Calculated properties

| compound | system | method | remark | result |
|---|---|---|---|---|
| CH₂NH₂(ads) → CHNH₂(ads) + H(ads) on Si-terminated tetragonal MoSi₂(112) | - | harmonic transition-state theory on optB88-vdW//rev-vdW-DF2 | the same calculation in rev-vdW-DF2 missed its lab check on barriers; the surface itself rearranges | log10 of the reverse rate constant in s⁻¹ at 300 °C, per site at unit coverages 2.0 |
| reaction H2* → 2 H* on Ru(0001) precovered with 1.9 dmbd per nm² | 1.59 nm² cell, dmbd: 2,3-dimethylbutadiene | harmonic transition-state theory on optB88-vdW//rev-vdW-DF2 | the same calculation in rev-vdW-DF2 missed its lab check on clean surfaces' barriers | log10 of the reverse rate constant in s⁻¹ at 300 °C, per site at unit coverages 7.9; common logarithm of the reaction probability per surface collision from the gas phase at 300 °C, layer blocking not included 0.0 |
| surface reaction Mo(PF₂)₂(PF₃)₃_ads → Mo(PF₂)₂(PF₃)₂_ads + PF₃_ads over Mo(110) | - | harmonic transition-state theory on r2SCAN+rVV10//rev-vdW-DF2 | the same calculation in rev-vdW-DF2 missed its lab check on barriers; the barrier may be too low, as DFT didn't follow the whole path | log10 of the reverse rate constant in s⁻¹ at 300 °C, per site at unit coverages 4.3 |